First-principles data

amorphous 1:4:1 indium-gallium-zinc oxide, Ga atom (bonded to 5 O; to 4 O without the defect; 3.35 Å from the defect) at interstitial H (charge -1; as H on metal; nearest metals In at 1.8 Å, Ga at 2.2 Å, Ga at 2.5 Å, Ga at 2.7 Å and In at 2.8 Å) by LAK on r2SCAN geometries (remark: such values missed their lab check; a learned potential made the glass; usually not the lowest form at this charge; includes a lasting rearrangement of the glass) -> ⁷¹Ga QCC (C_Q) 15.9 MHz
amorphous Ga-Zn-O with Ga:Zn = 1:1, Ga atom (bonded to 4 O at 1.84 to 1.89 Å) (the higher in coupling of 2 such), defect-free, melt-quenched sample 4 by LAK on r2SCAN geometries (remark: such values missed their lab check; a learned potential made the glass; the sign means little, as η is near 1) -> ⁷¹Ga QCC (C_Q) 16.3 MHz
amorphous In-Ga-O with In:Ga = 1:2, Ga atom (bonded to 5 O at 1.87 to 2.34 Å), defect-free, melt-quenched sample 5 by r2SCAN with semicore states (remark: such values missed their lab check; a learned potential made the glass) -> ⁷¹Ga QCC (C_Q) -14.2 MHz
amorphous In-Ga-O with In:Ga = 1:5, Ga atom (bonded to 4 O; 2.73 Å from the defect) at an O vacancy holding one H (charge +1; as H on metal; the missing O was bonded to 1 In and 2 Ga; nearest metals Ga at 1.6 Å, In at 2.3 Å, Ga at 2.7 Å, Ga at 2.9 Å and Ga at 3.2 Å) by r2SCAN (remark: such values missed their lab check; a learned potential made the glass; includes a lasting rearrangement of the glass) -> ⁷¹Ga QCC (C_Q) 16.7 MHz, electric field gradient asymmetry parameter 0.42
amorphous In-Ga-Zn oxide (In:Ga:Zn = 2:3:1), Ga atom (bonded to 4 O; 3.65 Å from the defect) at an O vacancy (charge +2; the missing O was bonded to 2 Ga and 1 Zn; nearest metals Zn at 2.2 Å, In at 2.5 Å, Ga at 2.7 Å, Ga at 3.0 Å and Zn at 3.2 Å) by HSE06 on r2SCAN geometries (remark: such values missed their lab check; a learned potential made the glass) -> ⁷¹Ga QCC (C_Q) 5.7 MHz
amorphous In-Ga-O with In:Ga = 1:1, Ga atom (bonded to 4 O; to 5 O without the defect; 2.47 Å from the defect) at an O vacancy holding one H (charge -1; as H on metal; the missing O was bonded to 2 In and 2 Ga; nearest metals Ga at 2.3 Å, In at 2.3 Å, Ga at 2.5 Å, In at 2.7 Å and Ga at 2.8 Å) by r2SCAN (remark: such values missed their lab check; a learned potential made the glass; it may ionize in a larger cell; metals trap two of the electrons, and in HSE06 such forms are almost never as stable as charge +1) -> ⁷¹Ga QCC (C_Q) 34.6 MHz, electric field gradient asymmetry parameter 0.24
amorphous Ga-Zn-O with Ga:Zn = 5:1, Ga atom (bonded to 4 O at 1.81 to 1.93 Å), defect-free, melt-quenched sample 4 by LAK on r2SCAN geometries (remark: such values missed their lab check; a learned potential made the glass) -> ⁷¹Ga QCC (C_Q) 19.7 MHz
amorphous 1:1:2 indium-gallium-zinc oxide, Ga atom (with a share of the trapped electrons; neighbours O at 1.88, 1.89 and 1.90 Å; nearest metal In at 2.67 Å; 1.61 Å from the defect) at an O vacancy (charge 0; the missing O was bonded to 1 In, 1 Ga and 2 Zn; nearest metals Ga at 1.6 Å, In at 1.6 Å, Zn at 2.7 Å, Zn at 2.9 Å and Ga at 3.1 Å) by r2SCAN (remark: such values missed their lab check; a learned potential made the glass; the sign means little, as η is near 1) -> ⁷¹Ga QCC (C_Q) -13.7 MHz, electric field gradient asymmetry parameter 0.90
Ga2O3 in the amorphous phase, Ga atom (bonded to 4 O; to 5 O without the defect; 3.37 Å from the defect) at an O vacancy holding two H (charge 0; as two H on metals; the missing O was bonded to 3 Ga; nearest metals Ga at 1.9 Å, Ga at 2.2 Å, Ga at 2.6 Å, Ga at 2.7 Å and Ga at 2.9 Å) by LAK on r2SCAN geometries (remark: such values missed their lab check; a learned potential made the glass) -> ⁷¹Ga QCC (C_Q) 14.9 MHz
amorphous Ga-Zn-O with Ga:Zn = 2:1, Ga atom (bonded to 4 O at 1.82 to 1.87 Å), defect-free, melt-quenched sample 6 by r2SCAN with semicore states (remark: such values missed their lab check; a learned potential made the glass) -> ⁷¹Ga QCC (C_Q) 21.1 MHz
amorphous 2:1:3 indium-gallium-zinc oxide, Ga atom (bonded to 4 O; 3.44 Å from the defect) at an O vacancy (charge +2; the missing O was bonded to 2 In and 1 Zn; nearest metals Zn at 2.3 Å, In at 2.3 Å, In at 2.8 Å, In at 3.1 Å and In at 3.2 Å) by LAK on r2SCAN geometries (remark: such values missed their lab check; a learned potential made the glass) -> ⁷¹Ga QCC (C_Q) 15.1 MHz
amorphous In-Ga-O with In:Ga = 2:1, Ga atom (bonded to 5 O; 3.35 Å from the defect) at interstitial H (charge -1; as H on metal; nearest metals In at 1.8 Å, In at 2.0 Å, Ga at 2.4 Å, Ga at 3.3 Å and Ga at 3.6 Å) by LAK on r2SCAN geometries (remark: such values missed their lab check; a learned potential made the glass; usually not the lowest form at this charge) -> ⁷¹Ga QCC (C_Q) 17.7 MHz